{"compound": "ordered Sb₂Se₂.₅S₀.₅", "system": "ultrathin sheet", "method": "PBEsol", "remark": "doubtful: the cell and its end members may not have kept one structure", "E_mix (reference: Sb₂S₃ and Sb₂Se₃ sheets of the same type) [meV per atom]": -3.402}
{"compound": "ordered Sb₂Se₀.₅S₂.₅", "system": "ultrathin sheet", "method": "LDA", "remark": "doubtful: the cell and its end members may not have kept one structure", "E_mix (reference: Sb₂S₃ and Sb₂Se₃ sheets of the same type) [meV per atom]": 1.562}